entrance-channel complex of the protolysis AlF$_3$(g) + HN(CH$_3$)$_2$(g) → Al(N(CH$_3$)$_2$)F$_2$(g) + HF(g), singlet by ωB97X-D3(BJ) => d(H–F) for the bond formed by the reaction 2.95 Å, Mayer bond order for the hydrogen–fluorine bond established in the course of the reaction 0.00
transition state for the gas-phase protolysis reaction SiF$_4$ + HCOOH → SiF$_3$OCHO + HF, singlet path by ωB97X-D3(BJ) => forming H–F bond length 1.07 Å, MBO of the forming H–F bond 0.61
exit-channel complex of the protolysis InF₃(g) + HCl(g) → InClF₂(g) + HF(g), multiplicity = 1 by ωB97X-D3(BJ) => d(H–F) for the bond formed by the reaction 0.98 Å, Mayer bond order for the hydrogen–fluorine bond established in the course of the reaction 0.79
the transition state of the gas-phase reaction MoOF4 + Si(NH2)(OSiH3)3 → MoO(NHSi(OSiH3)3)F3 + HF, singlet path; second reactant: a molecular model of an amino group on oxide; surface modeled: silicon oxynitride by ωB97X-D3(BJ) => forming H–F bond length 1.12 Å, MBO of the forming H–F bond 0.55
the reactant complex of the gas-phase protolysis AlF3 + HI → AlF2I + HF, singlet by ωB97X-D3(BJ) => d(H–F) for the bond formed by the reaction 3.56 Å, Mayer bond order for the hydrogen–fluorine bond established in the course of the reaction 0.00
bimolecular gas-phase abstraction step H + IrF$_6$ → IrF$_5$ + HF by ωB97X-D3(BJ) => H-F bond length in the second product (bond formed by the reaction) 0.93 Å, BO_Mayer(H–F) of the new bond in product 2 0.97
pre-reaction complex of the gas-phase protolysis TaF$_5$ + HCl → TaClF$_4$ + HF, singlet by ωB97X-D3(BJ) => d(H–F) for the bond formed by the reaction 2.49 Å, Mayer bond order for the hydrogen–fluorine bond established in the course of the reaction 0.00
the transition state of the gas-phase protolysis MoOF4 + HCl → MoOClF3 + HF, singlet path by ωB97X-D3(BJ) => forming H–F bond length 1.13 Å, MBO of the forming H–F bond 0.48
the transition state of the gas-phase protolysis MoOF4 + HI → MoOF3I + HF, singlet path by ωB97X-D3(BJ) => forming H–F bond length 1.19 Å, MBO of the forming H–F bond 0.39
the transition state of the gas-phase protolysis MoOF4 + HN(CH3)2 → MoO(N(CH3)2)F3 + HF, singlet path by ωB97X-D3(BJ) => forming H–F bond length 1.04 Å, MBO of the forming H–F bond 0.70
gas-phase reaction MoOF4 + Si(NH2)(OSiH3)3 → MoO(NHSi(OSiH3)3)F3 + HF, second reactant: a molecular model of an amino group on oxide; surface modeled: silicon oxynitride by ωB97X-D3(BJ) => H-F bond length in the second product (bond formed by the reaction) 0.93 Å, BO_Mayer(H–F) of the new bond in product 2 0.97
gas-phase reaction HF + Si(O)(OSiH3)2 → SiF(OH)(OSiH3)2, second reactant: a molecular model of a silanone, which is an Si=O; surface modeled: silica by ωB97X-D3(BJ) => internuclear distance R(H-F) of the ruptured bond in the reaction product 2.90 Å, Mayer bond index for the cleaved H-F bond in the product 0.00, new H–O bond length in the product 0.96 Å, H–O Mayer bond order in the product (new bond) 0.93, new Si–F bond length in the product 1.59 Å, Si–F Mayer bond order in the product (new bond) 1.17